First-principles data

Within r2SCAN, orthorhombic Ti6Pd5Sn (Immm) is found to have a Ti 3d partial density of states at the Fermi level per eV per Ti atom of 1.12, a Pd 4d partial density of states at the Fermi level per eV per Pd atom of 0.30, a Sn 5s partial density of states at the Fermi level per eV per Sn atom of 0.058 and a Sn 5p partial density of states at the Fermi level per eV per Sn atom of 0.22.

hexagonal Tm6CoBi2 (P-62m) was studied in r2SCAN+rVV10 (remark: 4f moments left out), where its logarithmic derivative of the magnetic moment with respect to volume equals 0.68 and its bulk modulus equals 66.6 GPa.